Simulation summary

- ordered GaTe0.25Se0.25S0.5 (space group No. 156), +0.8% equibiaxial strain in (0001): PBE+D3(BJ) strain energy per atom 0.943 meV/atom, half-trace of the in-plane stress tensor (compression negative) 0.858 GPa
- ThPt2Si2 (space group P4/nmm), -3% biaxial strain in the (001) plane: CHGNet 0.3.0 (machine-learned potential) strain energy per atom 8.762 meV/atom, half-trace of the in-plane stress tensor (compression negative) -2.678 GPa
- pyrochlore Dy2Hf2O7, uniaxial strain ε = +1.5% along [110]: PET-OMat-S (machine-learned potential) strain energy per atom 2.249 meV/atom, uniaxial stress (+ tensile, − compressive) 3.592 GPa
- ordered AlP0.5As0.25Sb0.25 (space group No. 25), uniaxial strain ε = +1.5% along [100]: DFT (PBE) strain energy per atom 1.672 meV/atom, uniaxial stress (+ tensile, − compressive) 1.530 GPa
- Ge1 Si1 Sn1 (space group No. 8), -0.8% equibiaxial strain in (100): DFT (PBE) strain energy per atom 1.357 meV/atom, half-trace of the in-plane stress tensor (compression negative) -1.038 GPa
- BaPbZr2O6 (space group Pmm2), +3% uniaxial strain along [001], other dimensions held: vdW-DF strain energy per atom 5.594 meV/atom, uniaxial stress (+ tensile, − compressive) 3.338 GPa
- Au1 Pd1 (space group No. 166), +2.4% equibiaxial strain in (10-10): PET-MAD-S 1.6 (machine-learned potential) strain energy per atom 7.841 meV/atom, half-trace of the in-plane stress tensor (compression negative) 3.317 GPa
- CsTlCl3 (space group Fm-3m), -1% biaxial strain in the (001) plane: SevenNet-l3i5 (machine-learned potential) strain energy per atom 0.917 meV/atom, half-trace of the in-plane stress tensor (compression negative) -0.414 GPa
- scandium aluminate (ScAlO3) (space group No. 8), uniaxial strain ε = -2.4% along [100]: DFT (PBEsol) strain energy per atom 2.395 meV/atom, uniaxial stress (+ tensile, − compressive) -2.911 GPa
- Hf1 O9 Sr3 Ti2 (space group No. 65), -1% equibiaxial strain in (001): DFT (PBEsol) strain energy per atom 3.433 meV/atom, half-trace of the in-plane stress tensor (compression negative) -4.211 GPa
- HfO2 (space group P3121), +1.5% shear strain between [11-20] and [1-100]: DFT (PBEsol) strain energy per atom 0.272 meV/atom, shear stress 0.234 GPa
- hexagonal boron nitride, uniaxial [11-20] strain of +1.6%, laterally clamped: rev-vdW-DF2 strain energy per atom 6.004 meV/atom, uniaxial stress (+ tensile, − compressive) 13.54 GPa
- MoTe2, sheet, +1% uniaxial strain in its plane, at right angles to a shortest lattice vector: DFT (PBE) strain energy per atom 1.044 meV/atom, uniaxial stress (tension positive) 0.694 N/m
- SrMg2N2 (space group P-3m1), -3.6% biaxial strain in the (0001) plane, other dimensions held: DFT (PBE) strain energy per atom 31.01 meV/atom, half-trace of the in-plane stress tensor (compression negative) -10.14 GPa
- ordered Sn0.25Si0.25Ge0.5 (space group No. 156), +3% equibiaxial strain in (0001): GFN1-xTB (tight binding) strain energy per atom 16.52 meV/atom, half-trace of the in-plane stress tensor (compression negative) 3.290 GPa
- ordered CdS0.5Se0.5 (space group No. 115), uniaxial [100] strain of +2%, laterally clamped: DFT (PBEsol) strain energy per atom 0.382 meV/atom, uniaxial stress (+ tensile, − compressive) 1.655 GPa
- Hf3ZrO8 (space group P-42m), +2% uniaxial strain along [001], other dimensions held: DFT-LDA strain energy per atom 4.294 meV/atom, uniaxial stress (+ tensile, − compressive) 6.737 GPa
- Al1 N5 Nb4 (space group No. 12), -2% equibiaxial strain in (100): r2SCAN meta-GGA (remark: doubtful) strain energy per atom 6.480 meV/atom
- O6 Si2 Zr1 (space group No. 21), +1.2% equibiaxial strain in (001): DFT-LDA strain energy per atom 1.299 meV/atom, half-trace of the in-plane stress tensor (compression negative) 1.138 GPa
- ordered Cd0.2Zn0.8S (space group No. 156), +1% equibiaxial strain in (0001): SevenNet-l3i5+D3(BJ) (machine-learned potential) strain energy per atom 1.569 meV/atom, half-trace of the in-plane stress tensor (compression negative) 1.205 GPa
- Pb6 S3 Se1 Te2 (space group No. 12), +0.5% equibiaxial strain in (100): PET-OMAD-S (machine-learned potential) strain energy per atom 0.382 meV/atom, half-trace of the in-plane stress tensor (compression negative) 0.422 GPa
- Nb1 Si4 Ti1 (space group No. 22), +0.5% equibiaxial strain in (100): MACE-MPA-0 (machine-learned potential) strain energy per atom 0.922 meV/atom, half-trace of the in-plane stress tensor (compression negative) 2.016 GPa
- Na2ZnBr4 (space group Pnma), -1.5% biaxial strain in the (001) plane: r2SCAN meta-GGA strain energy per atom 1.378 meV/atom, half-trace of the in-plane stress tensor (compression negative) -0.394 GPa
- titanium diselenide (TiSe2), ultrathin sheet, biaxially strained in plane by +0.5%: GFN1-xTB (tight binding) strain energy per atom 0.166 meV/atom, average in-plane stress (tensile positive) 0.198 N/m